First-principles data

Task: estimate the PBEsol ΔSCF on r²SCAN+rVV10 geometries result for a surface Zn atom (bonded to 3 O, and to Cl of the adsorbate; 3.4 Å below the adsorbate-free surface's top heavy atom) beside intact adsorbed BCl3 on amorphous InGaZnO4 with a surface OH density of 6.9 nm⁻² (surface coverage 0.86 nm⁻²) (remark: its lab check passed, but had no case like this; one small patch, and a learned potential made the glass; the surface is metastable, as it has a lower form; a bond of the surface opens).
Answer: E_B(Zn 2p3/2) − E_B(substrate Zn 2p3/2) 0.46 eV